Computed values

crystal & symmetry & system & functional & remark & result \\
\hline
gaseous TiC10H30N6Si in the saturated vapor over solid Ti2(C6H18N4Si)2(NMe2)4 (C6H18N4Si has SMILES CN(C)[Si]([N-2])(N(C)C)N(C)C) & - & molecular crystal, space group P-1, Z = 1 in the primitive cell & PBE0-D4//rev-vdW-DF2 & the same calculation in rev-vdW-DF2 missed its lab check on differences between like compounds; melting and decomposition are ignored; this method overstates metal-organics' vapor pressures, on average over tenfold & yi at T_sat(1 Torr) 2.8e-24 \\
Ta2N & P-3m1 & - & RPBE & not checked against measurements & electron-phonon coupling parameter 0.543; electron–phonon transport coupling parameter λtr for current along a 0.604; transport EPC constant λtr (c axis) 0.569; ω_log 19.6 meV \\
clean Ge(001)-(2×1) surface & - & reaction Al (adatom) + Ge (top layer) → Al (top layer) + Ge (adatom) (an adatom's exchange into the top layer), A = 2.56 nm² per surface cell & HSE06-D3(BJ)//r2SCAN+rVV10 & not checked against measurements & ΔrE 0.03 eV; ΔE_rxn, product at the best site found -0.09 eV \\
CH3CH2CH2CH* → CH3CH2CH2C* + H* on Ir(211) & - & - & rev-vdW-DF2 & - & stretched C-H bond length in the TS geometry (bond breaking) 1.41 Å; magnitude of the TS imaginary frequency with the slab atoms held fixed 592 1/cm; net charge on the adsorbate at the saddle point (Bader partitioning) -0.13 e; ΔZPE‡ (forward) -0.12 eV \\
Cu(111) slab with a CH3 adsorbate layer & - & in-plane cell area 0.9 nm² & RPBE//rev-vdW-DF2 & - & mean adsorption energy (per adsorbate, negative for favorable adsorption) at a surface density of 8.9 nm⁻² -0.85 eV; mean adsorption energy (per adsorbate, negative for favorable adsorption) at a surface density of 10.0 nm⁻² -0.74 eV \\
amorphous In-Zn oxide (In:Zn = 1:3) & - & O atom (bonded to 4 Zn; 2.46 Å from the defect) at interstitial H (charge -1; as H on metal; nearest metals Zn at 1.7 Å, Zn at 1.8 Å, Zn at 2.5 Å, Zn at 2.6 Å and Zn at 3.0 Å) & r2SCAN & such values missed their lab check; a learned potential made the glass; usually not the lowest form at this charge; includes a lasting rearrangement of the glass & C_Q (e²qQ/h) of ¹⁷O -2.10 MHz; ηQ 0.42 \\
interstitial O at the metastable form of the Σ5 (310)[001] symmetric tilt grain boundary in θ-CuAl2 & - & one solute atom per 0.91 nm² & r2SCAN & not checked against measurements; a lower structure may exist & E_seg at the most stable site, relative to a bulk CuAl2 interstitial site (negative = bound) -0.35 eV \\
bare AlN(10-10) & - & band of the umbrella of CH3 bonded to Si (mixed with the umbrella of CH3 bonded to Al and Si; 2 modes per cell) at the reacting site after the step SiMe3(NMe2) → SiMe3* + NMe2*, in-plane cell area of 0.9 nm² & PBEsol & not checked against measurements; the product may have lower forms; rough, from few k-points & IIR per cell (in-plane, x + y) 48 km/mol \\
adsorbate-free Si(100) with buckled Si-Si dimers in a p(2×2) arrangement & - & surface Si atom (bonded to 3 Si, and to O of the adsorbate; 0.3 Å below the adsorbate-free surface's top heavy atom) beside intact adsorbed AlMe2(OiPr), 0.85 nm⁻² coverage & r2SCAN on r2SCAN+rVV10 geometries & at best metastable, as a reacted form is lower & Bader effective charge of silicon in the ground state 0.47 e; final-state Bader charge of Si, including the core-hole charge -0.35 e \\
Nb(CH3)3Cl2* on Si-terminated NbSi2(10-12) & - & - & rev-vdW-DF2 & this method missed its lab check & adsorption energy E_ads (negative = bound) -1.72 eV; formation energy ΔEf with respect to solid niobium and gaseous CH4, HCl and H2 -0.45 eV \\
amorphous In2O3 & - & In atom (with a share of the trapped electrons; neighbours O at 2.12, 2.16, 2.21, 2.35 and 2.63 Å; nearest metal In at 3.11 Å; 2.0 Å from the defect) at an O vacancy (charge 0; the missing O was bonded to 4 In; nearest metals In at 2.0 Å, In at 2.0 Å, In at 2.4 Å, In at 2.7 Å and In at 4.0 Å) & r2SCAN & a learned potential made the glass; it may ionize in a larger cell & change in s-orbital occupation in the atomic sphere relative to the same atom in the defect-free structure 0.08 \\
initially clean amorphous InGaZnO4 after adsorption of 1.7 HBr/nm² & - & surface area of 1.16 nm² per cell & r2SCAN+rVV10 & a rebuilt layer, which a real surface needn't reach; from a provisional projection; one patch of a glass that a learned potential made & mean ICOHP in the starting surface of the zinc–oxygen back bonds that remain intact, surface Zn subsequently bonded to 1 added Br -2.17 eV; final-state average ICOHP of the unbroken back bonds to O of surface Zn atoms having 1 added Br neighbours -1.77 eV \\